{"compound": "the reaction Ru(CH2CHCH2)2(cod)* → Ru(CH2CHCH2)2* + cod* on Ru(0001) precovered with 7.5 NH per nm²", "system": "1.59 nm² cell, cod: 1,5-cyclooctadiene", "method": "rev-vdW-DF2", "remark": "this method missed its lab check on clean surfaces' barriers; the layer has a lower arrangement that the search missed; it binds differently on the clean surface; the clean surface's value is doubtful", "TS energy shift, covered minus clean surface, gas-referenced [eV]": 1.46}